Computed values

| compound | symmetry | system | functional | remark | result |
|---|---|---|---|---|---|
| tetragonal MnFe₃N₄ | I4̄2m, tetragonal | neutral Fe on the Mn site, 32-atom cell, from the pure elements | r²SCAN | - | ΔEf 0.45 eV |
| tetragonal RbNaSe (100) surface | P4/nmm, tetragonal | 9.6 Å film | r²SCAN | - | calculated band gap 2.23 eV |
| orthorhombic Hf₃Ti₃Si₄ | Amm2, orthorhombic | - | MS2 | doubtful: it includes the strain energy of another functional's geometry | heat of formation -0.69 eV/atom |
| Y3N2 | R-3m | (11-20) surface, 6.9 Å film | HSE03 | - | density of states N(E) averaged over approximately EF ± 0.2 eV 0.589 states/eV per atom |